First-principles data

crystal, space group, case, functional, remark, result
monoclinic (P21/c) ZrO2 with Fe on 6.25% of the cation sites and compensating vacancies on 1.56% of the O sites, -, "stress-free, one quasi-random Zr30Fe2O63 cell", DFT-LDA, -, mean static permittivity (at fixed strain) 20.1; lowest principal static permittivity (at fixed strain) 16.9; middle principal static permittivity (at fixed strain) 20.8; highest principal static permittivity (at fixed strain) 22.5
bare Cu(111) surface, -, "surface Cu atom (bonded to 9 Cu, and to O of the adsorbate; 0.1 Å above the adsorbate-free surface's top heavy atom; one of 6 alike) beside reacted O3 (split into O2 (on Cu) and O (on Cu)), surface coverage 1.14 nm⁻²", PBEsol ΔSCF on r2SCAN+rVV10 geometries, other products may be lower, "core-level Cu 2p3/2 binding energy (from the Fermi level, calibrated to one measured line) 932.45 eV; core-level Cu 2p3/2 binding-energy shift (relative to the substrate's own line) -0.37 eV"
gas-phase reaction MnCp2 + H2O → MnCp(OH) + CpH, -, -, ωB97M(2)//PBE0-D3(BJ), not checked against measurements; the saddle lies below the separated products; a ground state's spin is unsure; the barrier from the reactants' complex may be much higher, "activation enthalpy at 298 K (one step, from separated reactants) 39.1 kJ/mol"
polar orthorhombic (Pca21) HfO₂ with Gd on 3.12% of the cation sites and F on 1.56% of the anion sites, -, "stress-free cell, one SQS of composition Hf₃₁GdO₆₃F, uniform +P to -P reversal, polar ↔ spacer layers", r2SCAN+rVV10, -, mean travel of the anions relative to the cations 0.569 Å; effective charge of an anion over its travel -1.93 e
gas-phase dissociative electron attachment e⁻ + SiH2(nBu) → SiH(nBu) + H⁻, -, -, PBE0-D3(BJ)//ωB97X-D3(BJ), not checked against measurements, thermochemical threshold energy at 0 K 2.29 eV
the gas-phase reaction TiH(NEt2)3 → Ti(NEt2)2 + HNEt2, -, -, transition-state theory on ωB97M-V//PBE0-D3(BJ), "not checked against measurements; the saddle lies below the separated products; unsure, as CCSD(T) disagrees; the program warned about an electronic state; the products need a change of spin", log10 of the high-pressure rate constant in s⁻¹ (200 °C) -9.0; log10 of the high-pressure rate constant in s⁻¹ (300 °C) -5.0; log10 of the high-pressure rate constant in s⁻¹ (400 °C) -2.2
gallium nitride (GaN), -, "interstitial F adjacent to the Ga vacancy, charge -1, spin 1/2, about C1 symmetry, nucleus: Ga with 4 N at 1.91 to 1.96 Å, 1.91 Å from the atom with the most spin", DD-PBE0 on HSE06 geometries, -, quadrupole coupling eQVzz/h of ⁶⁹Ga 14.8 MHz; net spin on the atom (in its Voronoi cell) -0.004 electrons
extra ruthenium atom in organosilicate glass (SiCOH) with one methyl group per three Si, -, "defect charge +1, energetically preferred site of each cell, arithmetic mean over cells", r2SCAN meta-GGA, this method missed its lab check; the glass is a bond-switching model, distance from Ru to its nearest atom 2.19 Å
the reaction Si3H8* → SiH3SiH2* + SiH3* on Si-terminated C54-TiSi2(111) precovered with 10.3 Cl per nm², -, 1.36 nm² cell, harmonic transition-state theory on rev-vdW-DF2, "this method missed its lab check on clean surfaces' barriers; the surface itself rearranges; the layer rearranges into a higher form than its reference, and a lower one may exist; the layer rearranges into a lower form than its reference; the layer has a lower arrangement that the search missed; the saddle has no imaginary mode on a rigid slab; counts from the reactant's rearranged layer; the top may be too high, as its layer is in a higher form than the reactant's; may include a further rebuilding of the surface", "log10 of the backward rate constant in s⁻¹ (300 °C, per site at unit coverages) -5.8"
first intermediate in the aqueous cleavage of the Si-N bond of Si(NH2)3-NH2 (a cluster model of silicon nitride) by F⁻, -, "3 further explicit waters, etchant at 1 mol/L, associative path; at this point: adduct", ωB97M-V/SMD//B3LYP-D4, -, Si-N Wiberg bond order (bond to the leaving group) 0.59; intrinsic atomic orbital charge on the central Si 1.75 e; intrinsic atomic orbital charge on the leaving N -1.01 e; Si-F Wiberg bond order (new bond) 0.41
monoclinic hafnium oxide, P2₁/c, "Ba replacing Hf, charge -2, atom: Hf with 7 O at 2.01 to 2.36 Å, 3.4 Å from the defect", r2SCAN meta-GGA, -, Bader charge of Hf (ground state) 2.61 e; change in the Bader charge of Hf (from the perfect crystal) -0.04 e
hydrogen at the Σ3 (111) coherent twin boundary with a [11̄0] tilt axis in fcc rhodium, -, "interstitial site, solute coverage 1.33 atoms/nm²", LAK + Landauer transport, the same calculation in r2SCAN missed its lab check on pure metals' clean boundaries; the solute hardly binds there; the solute's site lies off the boundary plane; may not be converged, specific resistance added to the clean boundary's 0.0045 fΩ m²; specific resistance 0.0717 fΩ m²; mean electron reflection probability 13.8 %; Landauer conductance per area 1.929 ×10¹⁵ S/m²